Compound  System  Theory  Remark  In 3d BE shift vs. mean In BE of the defect-free film [eV]
amorphous In-Zn mixed oxide with a molar In-to-Zn ratio of 5:1  In atom (neighbours O at 2.02, 2.07, 2.09 and 2.13 Å; nearest metal In at 3.20 Å; 3.0 Å from the defect) at interstitial H (charge +1; as a hydroxyl; nearest metals Zn at 2.4 Å, In at 2.7 Å, In at 2.8 Å, In at 3.0 Å and In at 3.5 Å)  LAK ΔSCF on r²SCAN geometries  not checked against measurements; a learned potential made the glass; without the cell's charged background, about 0.2 eV higher per unit of positive charge  0.35